Rb2PdSe2 [Immm]; DD-r2SCANH with spin-orbit coupling; calculated band gap Eg 2.22 eV